First-principles data

Calculations on a Ga DB backed by three N atoms near the Al0.25Ga0.75N(0001)/Al2O3 interface (0.9 Å into the Al0.25Ga0.75N from interface 1, the Ga face, (0001), of Al0.25Ga0.75N against Al2O3, total charge 0, reaction: Ga-H + H2O → Ga-OH + H2) with HISS (remark: one path at one site in one model; the products have a lower arrangement; not checked against measurements) yield a reverse reaction barrier of 0.94 eV and a reaction energy, ΔE of -0.10 eV.

Calculations on the Mg_Hf-N_O associate in monoclinic HfO2 (charge 0, at a 3-fold site of O, C1 symmetry) with r2SCAN yield a nitrogen–oxygen bond distance in the defect center of 1.386 Å and a net spin magnetic moment of 1 μ_B.

With CCSD(T)//ωB97X-D3(BJ), we obtain for the gas-phase ion-pair formation e⁻ + IrH3 → IrH2⁺ + H⁻ + e⁻ (remark: not checked against measurements) a thermochemical threshold Eth(0 K) of 11.28 eV.

Calculations on an inhibitor layer of methanesulfonic acid (bound by MeSO3H → CH3SO3* + ½ H2) on clean W(110) (1.48 nm² cell) with r2SCAN+rVV10 (remark: this method missed its lab check on layers' densities and losses) yield a reaction energy per additional molecule on increasing the coverage from 4 to 4.7 nm⁻² of -2.41 eV, a reaction energy per additional molecule on increasing the coverage from 4.7 to 5.4 nm⁻² of -1.95 eV, a reaction energy per additional molecule on increasing the coverage from 5.4 to 6.1 nm⁻² of -0.71 eV and a reaction energy per additional molecule on increasing the coverage from 6.1 to 6.7 nm⁻² of 1.38 eV.

With r2SCAN ΔSCF on r2SCAN+rVV10 geometries, we obtain for a surface Zr atom (bonded to 6 O, and to O of the adsorbate; 0.8 Å below the adsorbate-free surface's top heavy atom; one of 2 alike) beside reacted H2O2 (split into HO2 (on Zr) and H (on O)) on bare monoclinic ZrO2(-111) (coverage 0.75 per nm²) (remark: its lab check passed, but had no case like this; its calibration, in a metal, may not carry over; other products may be lower; less sure for a transition metal in a compound) a Zr 3d5/2 BE (vs. E_vac of the adsorbate-free surface, one-point calibration to experiment) of 186.67 eV.

With ωB97M-V//ωB97X-D3(BJ), we obtain for gaseous Ru(Me-amd) (name: (N,N'-dimethylacetamidinato)ruthenium) (remark: not checked against measurements; a ground state's spin is unsure; not a one-electron transition, so may not be a spectrum's first strong band) a first vertical ionization energy of 6.29 eV.

With ωB97M-V//ωB97X-D3(BJ), we obtain for Co(NO)⁻(g) → Co⁻(g) + NO(g) (remark: not checked against measurements; the double hybrid and the other functionals disagree; spin-contaminated) a dissociation energy (T = 0 K) of 1.58 eV.

Calculations on the reaction acac* → CH3C(O)CHC(CH2)O* + H* on Rh(211) (acac: acetylacetonate) with optB88-vdW//rev-vdW-DF2 (remark: not checked against measurements) yield a ΔrE for separately adsorbed species of -0.15 eV.

Calculations on the Hf–O scission reaction between HF and a water-solvated hafnium silicate cluster (Hf(OH)3-OSi(OH)3) (3 further explicit waters, etchant at 1 mol/L, a path on which the metal first binds the new group) with ωB97M-V/SMD//B3LYP-D4 (remark: this method missed its lab check; the change with temperature is unreliable; the metal has fewer neighbors than in many solids, so may react far more easily than its film; the metal may hold too few waters; ωB97M-V's barriers on metals are below measured ones; forms with a further bridge, which can be much lower, were left out) yield an effective activation Gibbs energy at 80 °C (maximum rise above the lowest preceding minimum, reactants included) of 65.1 kJ/mol and a log10 of the Eyring rate constant per bond (s⁻¹) at 80 °C and 1 M etchant of 3.2.

With B2GP-PLYP-D3(BJ)//ωB97X-D3(BJ), we obtain for gaseous HCOF (name: formyl fluoride) (remark: not checked against measurements; the ion is at best metastable) an adiabatic electron affinity Eea of -0.62 eV and a first VDE of the corresponding monoanion of 0.71 eV.

With LAK ΔSCF on r2SCAN geometries, we obtain for a Ga atom (with a share of the trapped electrons; neighbours O at 1.85, 1.93 and 1.98 Å; nearest metal Ga at 2.41 Å; 4.66 Å from the defect) at interstitial H (charge -1; as a hydroxyl; nearest metals Ga at 2.4 Å, Zn at 2.5 Å, Zn at 2.5 Å, In at 2.5 Å and Zn at 2.6 Å) in amorphous In-Ga-Zn-O (In:Ga:Zn = 2:1:3) (remark: not checked against measurements; a learned potential made the glass; it may ionize in a larger cell; metals trap two of the electrons, and in HSE06 such forms are almost never as stable as charge +1; includes a lasting rearrangement of the glass; without the cell's charged background, about 0.2 eV higher per unit of positive charge) a Ga 2p chemical shift in binding energy, referenced to the average of all Ga sites in the defect-free film of -0.79 eV.

With optB88-vdW//rev-vdW-DF2, we obtain for Ni5P2 in P6_3cm (remark: not checked against measurements; has imaginary modes) a heat of formation at 298 K from solid nickel and black phosphorus, with harmonic phonons of -0.401 eV atom⁻¹.

Calculations on hexafluoroacetylacetone (enol) adsorbed on bare Si0.5Ge0.5(100), with buckled dimers (p(2×2)) (coverage 0.82 per nm², intact) with r2SCAN+rVV10 (remark: one random arrangement of the alloy) yield a minimum C-Ge distance between adsorbate C and surface Ge of 2.03 Å, a minimum O-Si distance between adsorbate O and surface Si of 1.70 Å, a largest Δd(C-C) on adsorption of 0.132 Å, a largest Δd(C-O) on adsorption of 0.119 Å and a largest Δd(O-H) on adsorption of -0.045 Å.

With r2SCAN+rVV10, we obtain for tetragonal (P42/nmc) HfO2 with Y on 12.5% of the cation sites and Nb on 12.5% of the cation sites (stress-free, one quasi-random Hf24Y4Nb4O64 cell) (remark: this method missed its lab check; the tetragonal cell is distorted, and is tetragonal only on average) a mean strain-clamped static permittivity, electronic plus ionic of 37.0, a lowest principal clamped static permittivity ε^S of 21.7, an intermediate principal clamped static permittivity ε^S of 41.0 and a largest principal static dielectric constant at fixed strain of 48.4.

Calculations on an isolated Li⁰–Si⁰ atom pair (lowest electronic state found) with scalar-relativistic r2SCAN yield a relative energy E_rel of the second-lowest vs. the lowest electronic configuration found at 1.3 Å of 0.44 eV, a relative energy E_rel of the second-lowest vs. the lowest electronic configuration found at 1.4 Å of 0.05 eV, a relative energy E_rel of the second-lowest vs. the lowest electronic configuration found at 1.5 Å of 0.52 eV and a relative energy E_rel of the second-lowest vs. the lowest electronic configuration found at 1.6 Å of 0.93 eV.

With B2GP-PLYP-D3(BJ)//ωB97X-D3(BJ), we obtain for the electron-induced dipolar dissociation of gaseous In(O)H into O⁻ and InH⁺ (remark: not checked against measurements) a thermochemical threshold Eth(0 K) of 10.00 eV.

Calculations on an O dangling bond (backed by one Si) near the interface of SiO2 on Si(001) under 1.5% biaxial tension (5.4 Å into the amorphous SiO2 from interface 1) with HSE06 (remark: one site in one model; this method missed its lab check) yield an isotropic 17O hyperfine splitting constant of the atom bearing the most spin density, in the 0 charge state of -36.6 MHz.

With a collision-limit estimate on r2SCAN-D4//PBE0-D3(BJ), we obtain for the gas-phase reaction AlCl3(CO) → AlCl3 + CO (remark: not checked against measurements) a log10 of the upper-bound first-order rate constant (s⁻¹) in the high-pressure limit at 200 °C of 10.8, a log10 of the upper-bound first-order rate constant (s⁻¹) in the high-pressure limit at 300 °C of 11.9 and a log10 of the upper-bound first-order rate constant (s⁻¹) in the high-pressure limit at 400 °C of 12.7.

With HISS, we obtain for an O vacancy near the interface of orthorhombic Hf0.5Zr0.5O2(100) on amorphous SiO2 (3.0 Å into the orthorhombic Hf0.5Zr0.5O2 from interface 2, at a site bonded to 2 Hf + 1 Zr) (remark: one site in one model; shallow levels aren't counted) a lowest-formation-energy charge state at the VBM of orthorhombic Hf0.5Zr0.5O2 of 2 e and a stable charge state (EF at CBM of orthorhombic Hf0.5Zr0.5O2) of 0.00 e.

With PBE0-D3(BJ), we obtain for the gas-phase reaction As(OEt)3 → As(OEt)2 + OEt (remark: not checked against measurements) a bond-breaking enthalpy at 298 K of 304.8 kJ/mol and a molar reaction entropy Δ_rS_m at 298 K and 1 bar of 199 J/(mol K).

With ωB97M-V//ωB97X-D3(BJ), we obtain for gaseous Zn(NEtMe)2 (name: bis(ethylmethylamido)zinc) (remark: not checked against measurements; the ion is at best metastable) an adiabatic electron affinity Eea of -0.13 eV and a first VDE of the corresponding monoanion of 1.08 eV.

Calculations on the gas-phase dissociative electron attachment e⁻ + CoCp(CNMe) → CoCp + CNMe⁻ (as loosely held pieces) (CNMe: methyl isocyanide) with ωB97M-V//ωB97X-D3(BJ) (remark: not checked against measurements; far from the other functionals) yield a thermochemical threshold Eth(0 K) of 2.07 eV.

Calculations on a Ga atom (neighbours O at 1.82, 1.85 and 1.87 Å; nearest metal Zn at 2.88 Å; 1.65 Å from the defect) with the most spin in its sphere at an O vacancy (charge +1; the missing O was bonded to 1 In and 2 Ga; nearest metals Ga at 1.7 Å, In at 2.2 Å, Ga at 2.5 Å, Zn at 3.0 Å and Ga at 3.5 Å) in amorphous InGaZnO4 of low density (5.53 g/cm³) with HSE06 on r2SCAN geometries (remark: a learned potential made the glass; it may ionize in a larger cell; this form is never the stable one in HSE06) yield a spin-up minus spin-down s-electron count in the atomic PAW sphere of 0.097 electrons, a p spin population ρp inside the atom's PAW sphere of 0.099 electrons and an atomic d spin population ρd within the PAW radius of 0.011 electrons.

With rev-vdW-DF2//r2SCAN+rVV10, we obtain for the reaction MoO2Cl* → MoO2* + Cl* (further dissociation; following MoO2Cl2 → MoO2Cl* + Cl*; the grafted Mo is bonded to one N and one Ti of the surface) on TiN(100) surface without adsorbates (1.16 nm² cell) (remark: not checked against measurements; other bonds change too) a ΔrE of 0.93 eV.